DFT results

Q: What does PET-MAD-S 1.6 (machine-learned potential) give for Rb4GaNbF12 (P-3m1)?
A: The heat of formation is -3.22 eV atom⁻¹.

Q: What does DFT-PBEsol give for AuCo2BiO4 (C2/m, #12)?
A: The a-axis length is 13.18 Å, the unit-cell edge length b is 2.953 Å, the c-axis lattice parameter is 4.954 Å, the volumetric mass density is 10.20 g/cc, the mean nearest-neighbor separation is 2.008 Å and the β (conventional cell) is 97.16 °.